Calculated properties

According to LAK, La2NiGa10 (I4/mmm) (relaxed using the r2SCAN functional) has a ballistic-limit conductance per cross-sectional area, current crossing the (001) plane of 0.128 ×10¹⁵ S/m², a ballistic-limit conductance per cross-sectional area, current crossing the (100) plane of 0.288 ×10¹⁵ S/m², a ballistic-limit conductance per cross-sectional area, current crossing the (110) plane of 0.269 ×10¹⁵ S/m², a ballistic-limit conductance per cross-sectional area, current crossing the (101) plane of 0.286 ×10¹⁵ S/m² and a ballistic-limit conductance per cross-sectional area, current crossing the (111) plane of 0.268 ×10¹⁵ S/m². At the r2SCAN on r2SCAN+rVV10 geometries level, an N atom (in C11H24N3Zr; bonded to H, 2 C and Zr; donating an H bond to O) of reacted ZrCp(NMe2)3 (turned into C11H24N3Zr (with H from the slab, on Ga and O)) on OH-terminated amorphous InGaZnO4 (6.9 OH nm⁻²) (surface coverage 0.86 nm⁻²) (remark: one small patch, and a learned potential made the glass; the surface is metastable, as it has a lower form; other products may be lower) shows a ground-state Bader charge of N of -1.26 e, a Bader atomic charge q(N) in the core-hole final state, hole charge counted of -1.22 e and a screening electrons gained by the adsorbate with the core hole (Bader count, which overstates charge transfer) of 0.13. At the r2SCAN on HSE06 geometries level, a Fe-for-Ga substitution (FeGa) in wurtzite gallium(III) nitride (charge 0, spin 5/2, about C3v symmetry, nucleus: Ga with 4 N at 1.95 Å, 3.18 Å from the atom with the most spin, mean of 3 alike) (remark: the isotropic part lacks core polarization; in a test radical the isotropic part was over 25% off the all-electron value) shows an A_iso(⁶⁹Ga) of 5.38 MHz and an axial hyperfine coupling constant b of ⁶⁹Ga (with A∥ = a + 2b) of 1.09 MHz. At the HSE06 ΔSCF on r2SCAN geometries level, a Zn atom (neighbours O at 1.88, 1.88 and 2.01 Å; nearest metal Zn at 2.91 Å; 1.94 Å from the defect) at an O vacancy (charge +2; the missing O was bonded to 1 Ga and 2 Zn; nearest metals Zn at 1.9 Å, Zn at 2.1 Å, Ga at 2.6 Å, Ga at 3.1 Å and Zn at 3.2 Å) in non-crystalline In–Ga–Zn oxide with [In]:[Ga]:[Zn] = 1:1:2 (remark: not checked against measurements; a learned potential made the glass; without the cell's charged background, about 0.2 eV higher per unit of positive charge) shows a Zn 2p core-level shift (CLS) from the mean Zn binding energy in the pristine film of 0.64 eV.